## loss of one F atom from adsorbed Ti(NH₂)F₄ to the N/Ti-terminated TiN(100) surface, leaving Ti(NH₂)F₃* and F*
RPBE//rev-vdW-DF2 results
activation energy from the adsorbed reactant: 1.32 eV

## dissociation of gaseous Pd(PF₃) into Pd and PF₃
B2GP-PLYP-D3(BJ)//ωB97X-D3(BJ) results
remark: not checked against measurements
ΔE_diss(0 K): 2.11 eV

## gaseous Al(OEt), name: ethoxoaluminium
PBE0-D3(BJ)//ωB97X-D3(BJ) results
remark: not checked against measurements
vertical ionisation energy (VIE): 8.70 eV
IE_ad: 8.57 eV

## GeAsSe (space group Pnna), interstitial N
DD-RSH-CAM results
remark: a lower state may be missing; a charge may not be stable; a further charge may be stable; this method missed its lab check
most positive thermodynamically stable charge state: 1 e

## amorphous SiO₂ surface bearing 4.1 OH groups per nm², reaction [C4H10O3P]* + Ru(tmm)(CO)3 → [C4H10O3P]Ru(tmm)(CO)2* + CO (Ru(tmm)(CO)3 = tricarbonyl(trimethylenemethane)ruthenium) at a full inhibitor layer of butylphosphonic acid (bound by BuPO3H2 + OH* → PC4H10O3* + H2O; 3.4 per nm²), less one molecule per cell,, in-plane cell area 1.45 nm²
rev-vdW-DF2//r2SCAN+rVV10 results
remark: not checked against measurements; an unconfirmed saddle; one patch of a glass that a learned potential made; the slab has a lower form
E_TS relative to the separated reactants: 1.09 eV
E_a from the adsorbed state: 1.69 eV

## amorphous oxide with a metal composition of In:Ga:Zn = 2:1:2, O atom (bonded to 2 In and 1 Ga; 2.79 Å from the defect) at an O vacancy (charge 0; the missing O was bonded to 1 In and 3 Zn; nearest metals Zn at 1.5 Å, Zn at 1.6 Å, In at 2.0 Å, Zn at 3.1 Å and Ga at 3.6 Å)
HSE06 on r2SCAN geometries results
remark: such values missed their lab check; a learned potential made the glass
¹⁷O quadrupole coupling constant (C_Q): 5.76 MHz

## Rh2P (space group Fm-3m), averaged over orientations, single crystal with fully diffuse surfaces
r2SCAN + a Boltzmann size-effect model results
remark: not checked against measurements; its bulk resistivity comes from a calculation that missed its lab check
electrical resistivity at T = 295 K for a square cross-section interconnect line with 5 nm width: 22.1 μΩ-cm
electrical resistivity at T = 295 K for a square cross-section interconnect line with 10 nm width: 13.0 μΩ-cm
electrical resistivity at T = 295 K for a square cross-section interconnect line with 20 nm width: 8.40 μΩ-cm
electrical resistivity at T = 295 K for a square cross-section interconnect line with 50 nm width: 5.57 μΩ-cm

## diamond cubic Si (space group Fd-3m), N(Si)-In(Si), lowest-energy configuration for each charge state
DFT (r2SCAN) results
relaxation volume in charge state 0: -13.5 Å³
dE_f/dε for biaxial strain in the (001) plane, tension positive, q = 0: 103 meV/%
dE_f/dε for uniaxial stress ∥ [110] (ε > 0 in tension, q = 0, min. over orientations): 38 meV/%
dE_f/dε for uniaxial stress ∥ [110] (ε > 0 in tension, q = 0, max. over orientations): 59 meV/%

## amorphous HfO₂ surface bearing 6.7 OH groups per nm², reaction InMe3 → InMe2* + Me* (InMe3 = trimethylindium), in-plane cell area 1.19 nm²
r2SCAN+rVV10 results
remark: this method missed its lab check on barriers; one patch of a glass that a learned potential made; the saddle may be that of another motion
E_a from the adsorbed state: 0.33 eV
E_TS relative to the separated reactants: -0.93 eV

## reaction Mo(OH)Cl₄* + H* → MoCl₄* + H₂O* on the Mo(321) surface
RPBE//rev-vdW-DF2 results
remark: this method puts whole depositions too far uphill
ΔE of reaction with adsorbates at infinite separation: 0.69 eV

## uncovered (0001) face of ruthenium, intact adsorbed Mo(C6H6)2, θ = 0.99 nm⁻²
r2SCAN on r2SCAN+rVV10 geometries results
remark: partly dissociated, with a bond stretched by over 18%; at best metastable, as a reacted form is lower
work function of the adsorbate-covered surface: 3.33 eV

## amorphous oxide with a metal composition of In:Ga:Zn = 4:1:1, Zn atom (bonded to 4 O at 1.95 to 2.05 Å), defect-free, melt-quenched sample 3
HSE06 on r2SCAN geometries results
remark: such values missed their lab check; a learned potential made the glass
⁶⁷Zn quadrupolar coupling constant C_Q: 10.0 MHz

## Ta_Ru at the Σ3 (112)[1-10] STGB in CsCl-type RuAl, 1 solute atom per 0.87 nm²
DFT (PBEsol) results
remark: not checked against measurements
energy change on moving the solute from a substitutional site in bulk RuAl to the most stable segregation site: -0.74 eV

## rutile (TiO₂), Cuᵢ defect
G0W0@r2SCAN + r2SCAN relaxation energies results
remark: a lower state may be missing; less sure for a partly filled d or f shell; the host's gap is unsure; not converged with the cell's size; not checked against measurements
(+2/+1) CTL above the VBM: 2.19 eV

## the gas-phase reaction Ni(acac)2 + H2O → Ni(OH)(acac) + Hacac, acac: acetylacetonato
PBE0-D3(BJ) results
remark: not checked against measurements; a ground state's spin is unsure
ΔH_rxn at 298 K: 101.1 kJ/mol
ΔS(298 K, 1 bar) for the reaction: 88 J/(mol K)

## amorphous Si3N4 with 4.3 NH2 and 4.3 NH per nm², reaction N-H* + Hf(NMe2)4 → N-Hf(NMe2)3* + HNMe2 (first ligand exchange), 1.16 nm² cell
r2SCAN+rVV10 results
remark: not checked against measurements; one patch of a glass that a learned potential made
ΔE_rxn from the separated reactants to the separated products, at the most favourable site found: -1.24 eV

## gaseous PbBr, name: lead monobromide
binary-encounter-Bethe (BEB) theory on Hartree-Fock orbitals with an ωB97M-V threshold results
remark: not checked against measurements; too low, as an outer core shell is left out
total EI cross section (50 eV): 9.07 Å²
total EI cross section (70 eV): 8.76 Å²
total EI cross section (100 eV): 7.90 Å²
total EI cross section (200 eV): 5.62 Å²
total EI cross section (500 eV): 3.04 Å²
total EI cross section (1000 eV): 1.78 Å²

## intermediate in the aqueous cleavage of the Si-Cl bond of Si(OSiH3)3-Cl (a cluster model of SiO2 with leftover Cl) by F⁻, 3 further explicit waters, etchant at 1 mol/L, associative path; at this point: adduct
B3LYP-D4/C-PCM results
Si–Cl_LG distance (LG: leaving group): 2.408 Å
Si–F distance to the incoming group: 1.728 Å
new bond–leaving group bond angle: 179 degrees

## amorphous SiBCN with 8% H (modelled as Si28B24N54C8H10), reaction B-C + H2 → B-H + H-C of one molecule with one B-C bond, at one 1.64 Å bond picked for a low transition state, with the attacked B bonded to 1 N and 2 C, and the leaving C to 2 B and 2 Si at angles of 91°, 117° and 121° to the bond
rev-vdW-DF2 on r2SCAN+rVV10 geometries results
remark: barely checked against measurements; the glass is a bond-switching model; other bonds change too; this glass's gap and easiest reactions may be those of defects; probably about 0.2 eV too low, to judge by coupled cluster on molecules
transition-state energy relative to the gas-phase molecule and pristine glass: 0.65 eV
activation energy E_a from the lowest-energy pre-reaction state at the bond: 0.84 eV

## gas-phase ion-pair formation e⁻ + BH2(NHtBu) → BH(NHtBu)⁺ + H⁻ + e⁻
r2SCAN-D4//ωB97X-D3(BJ) results
remark: not checked against measurements
thermodynamic threshold energy at 0 K: 9.94 eV

## a-InGaZnO₄ cooled at a rate of 270 × 10¹² K/s, H atom (neighbours In at 1.85 Å (which has 4 O), Ga at 1.93 Å (4 O); nearest O at 2.53 and 2.58 Å) at an O vacancy holding one H (charge -1; as H on metal; the missing O was bonded to 2 In and 1 Ga; nearest metals Ga at 1.6 Å, In at 2.1 Å, In at 2.7 Å, Ga at 3.5 Å and Ga at 3.6 Å)
LAK on r2SCAN geometries results
remark: such values missed their lab check, which had only other elements; a learned potential made the glass; it may ionize in a larger cell; metals trap two of the electrons, and in HSE06 such forms are almost never as stable as charge +1
C_Q (e²qQ/h) of ²H: 0.052 MHz
asymmetry parameter of the nuclear quadrupole interaction: 0.27

## gaseous SnEt, name: ethyltin
binary-encounter-Bethe (BEB) theory on Hartree-Fock orbitals with an ωB97M-V threshold results
remark: not checked against measurements
maximum total electron-impact ionization cross section: 10.8 Å²
electron energy at the ionization cross section maximum: 57 eV

## amorphous oxide with a metal composition of In:Ga:Zn = 1:3:2, Zn atom (bonded to 4 O; 3.52 Å from the defect) at interstitial H (charge -1; as H on metal; nearest metals Zn at 1.9 Å, In at 1.9 Å, Ga at 2.6 Å, In at 2.8 Å and Zn at 2.8 Å)
HSE06 on r2SCAN geometries results
remark: such values missed their lab check; a learned potential made the glass; usually not the lowest form at this charge; includes a lasting rearrangement of the glass
⁶⁷Zn quadrupolar coupling constant C_Q: 18.0 MHz

## an O vacancy with added H near the interface of amorphous HfO2 on amorphous InGaZn4O7, 1.0 Å into the amorphous HfO2 from interface 1
HISS results
remark: one site in one model; shallow levels aren't counted; the passivant doesn't stay bonded at the defect; includes a wider rearrangement of the stack; its depth differs with its charge
charge state stable throughout the band gap of amorphous InGaZn₄O₇: 3 e

## surface reaction SiH₃CH₂CHCH₂_ads → CH₂CHCH₂_ads + SiH₃_ads at the Ni/Si-terminated (111) surface of NiSi
harmonic transition-state theory on rev-vdW-DF2 results
remark: this method missed its lab check on barriers; a much lower path may exist
lg(k_fwd/s⁻¹) at 200 °C: -2.6
lg(k_fwd/s⁻¹) at 300 °C: 0.3
lg(k_fwd/s⁻¹) at 400 °C: 2.3
common logarithm of the rate constant of the back reaction in s⁻¹ per site, at 300 °C and unit coverages: -8.7
base-10 logarithm of the reactive sticking coefficient at 300 °C: -3.6

## the gas-phase protolysis MoH2Cp2 + N2H4 → MoH2(NH2NH)Cp + CpH
transition-state theory with Eckart tunneling on ωB97M-V//ωB97X-D3(BJ) results
remark: this method missed its lab check on rates
decadic logarithm of the fraction of reactive collisions in the infinite-pressure limit at 100 °C: -27.6
decadic logarithm of the fraction of reactive collisions in the infinite-pressure limit at 200 °C: -22.9
decadic logarithm of the fraction of reactive collisions in the infinite-pressure limit at 300 °C: -19.8
decadic logarithm of the fraction of reactive collisions in the infinite-pressure limit at 400 °C: -17.6

## polar orthorhombic (Pca21) HfO₂ with N on 3.12% of the anion sites and compensating vacancies on 1.56% of the O sites, no external stress, supercell composition Hf₃₂O₆₁N₂
r2SCAN+rVV10 results
cell volume divided by the number of cation sites: 33.21 Å³
mean polar displacement of the anions from their fluorite sites: 0.274 Å

## beta-Ga2O3 (space group C2/m), interstitial O, charge +1, spin 1/2, about C1 symmetry, nucleus: O with 1 O at 1.31 Å and 1 Ga at 2.00 Å, part of the defect and with the most spin
hybrid DFT (HSE06) results
p-orbital spin population in the atom's PAW sphere: 0.434 electrons

## the gas-phase reaction BiF2 → BiF + F
PBE0-D3(BJ) results
initial-state Bi-F bond length for the ligand that is lost: 2.004 Å
total Mayer-Wiberg bond order to the leaving ligand: 0.67
relaxed force constant of the cleaved bond, before cleavage: 333 N/m
total Bader charge of the departing ligand in the reactant complex: -0.69 e
vertical bond dissociation energy, electronic energy only: 410 kJ/mol

## zinc-blende GaAs (space group F-43m), C on Ga's site, neutral, 1 unpaired electron, 1e20 defects/cm³
r2SCAN + T-matrix and Boltzmann transport results
remark: this method missed its lab check; leaves out scattering by the defect's spin or reorientation; the change in the bonds probably reaches beyond the atoms calculated
lattice thermal conductivity reduction at room temperature: 39 %
Δ(1/κ) at room temperature: 15 m K/kW

## O at an interstitial site in amorphous In-Zn oxide (In:Zn = 5:1 at. ratio), at a site where it rests at charge 0 as a peroxide ion, with O bonded to Zn at 2.05 Å, In at 2.30 Å, In at 2.37 Å, and O bonded to In at 2.12 Å, In at 2.23 Å, In at 2.39 Å
DD-PBE0 results
remark: a learned potential made the glass; not checked against measurements, and a related check on crystals missed; a single hole may be bound too weakly; one site in one model; includes a lasting rearrangement of the glass
effective electron–electron correlation energy U: 0.63 eV

## one Nb atom on free-standing graphene with a hexavacancy (one ring removed), at its adsorption site
r2SCAN+rVV10 results
remark: the spin state depends on the k-mesh
Nb magnetic moment (Hirshfeld): 1.58 μ_B
total magnetisation: 1 μ_B